DFT results

We ran harmonic transition-state theory on rev-vdW-DF2 on I2_ad → 2 I_ad on Co(0001) (remark: this method missed its lab check on barriers; no saddle, as the path falls straight to the products; a reactant or product has no intact minimum) and found that its log10 of the reverse rate coefficient in s⁻¹ per surface site at 300 °C, for unit coverages of the reacting species is -12.2.

When a cluster of 6 Bi atoms on a WSe2 monolayer (minimum-energy configuration found, non-reacted with the surface) is calculated with rev-vdW-DF2 (remark: the same calculation in r2SCAN+rVV10 missed its lab check), the Eb/n relative to isolated adatoms (positive = attractive) is 2.03 eV, the detachment energy of one atom to an isolated adatom is 2.46 eV, the Eb = (E_slab + n E_atom − E_cluster/slab)/n is 2.37 eV, the E_4 + E_2 − EN (adsorbed clusters, N the total number of atoms) is 1.24 eV and the E_3 + E_3 − EN (adsorbed clusters, N the total number of atoms) is 2.38 eV.

When the reaction acac* + N2H4* → Hacac* + NH2NH* on Ir(111) (Hacac: acetylacetone (enol), acac: acetylacetonate) is calculated with rev-vdW-DF2 (remark: not checked against measurements), the ΔE_rxn (species adsorbed separately) is -0.22 eV.

We ran a collision-limit estimate on ωB97M(2)//PBE0-D3(BJ) on the gas-phase reaction ScF3 → ScF2 + F (remark: not checked against measurements) and found that its log10 of the upper-bound first-order rate constant (s⁻¹) in the high-pressure limit at 200 °C is -54.7, its log10 of the upper-bound first-order rate constant (s⁻¹) in the high-pressure limit at 300 °C is -42.2 and its log10 of the upper-bound first-order rate constant (s⁻¹) in the high-pressure limit at 400 °C is -33.4.